First-principles data

low-density amorphous InGaZnO₄ (5.53 g/cm³), Ga atom (bonded to 4 O; 3.71 Å from the defect) at an O vacancy holding one H (charge +1; as H on metal; the missing O was bonded to 1 Ga and 2 Zn; nearest metals Ga at 1.7 Å, Zn at 1.8 Å, Zn at 2.4 Å, Zn at 3.3 Å and Zn at 3.4 Å) by r²SCAN (remark: not checked against measurements; a learned potential made the glass; without the cell's charged background, about 0.2 eV higher per unit of positive charge; with the core hole its sign may differ) → initial-state contribution to the Ga 1s binding energy shift from the average over Ga atoms in the defect-free film 0.06 eV, Ga 1s binding energy shift without final-state effects, relative to the same atom in the absence of the defect 0.04 eV
a-Ga₂O₃, Ga atom (bonded to 5 O; to 6 O without the defect; 2.23 Å from the defect) at an O vacancy holding two H (charge +2; as one H on metal and a hydroxyl; the missing O was bonded to 4 Ga; nearest metals Ga at 1.8 Å, Ga at 2.1 Å, Ga at 2.2 Å, Ga at 2.4 Å and Ga at 3.3 Å) by r²SCAN (remark: not checked against measurements; a learned potential made the glass; without the cell's charged background, about 0.2 eV higher per unit of positive charge; with the core hole its sign may differ) → initial-state contribution to the Ga 1s binding energy shift from the average over Ga atoms in the defect-free film 0.10 eV, Ga 1s binding energy shift without final-state effects, relative to the same atom in the absence of the defect 0.61 eV